AM05 run on Sr2GaNbO6 [I4/m] (remark: doubtful) finished: hole effective mass (harmonic mean over directions) = 1.436 m₀